| Formula | Space group | Theory | Excess of the least direct gap over the band gap by DD-r2SCANH [eV] |
|---|---|---|---|
| TlAsO2 | Pca21 | DD-r2SCANH with spin-orbit coupling | 0.37 |
| CuBC4N4 | P-43m | DD-r2SCANH with spin-orbit coupling | 0.15 |
| tetragonal InCuGeSe4 | No. 82 | DD-r2SCANH with spin-orbit coupling | 0.00 |
| CaCd3Se4 | P-43m | DD-r2SCANH with spin-orbit coupling | 0.00 |
| Ruddlesden–Popper Sn2Sr3O7 | No. 36 | DD-r2SCANH with spin-orbit coupling | 0.14 |
| tetragonal SrLi2SiO4 | No. 121 | DD-r2SCANH with spin-orbit coupling | 0.46 |
| orthorhombic K3NO4 | No. 62 | DD-r2SCANH | 0.00 |
| orthorhombic CaTlCsO3 | No. 63 | DD-r2SCANH with spin-orbit coupling | 0.01 |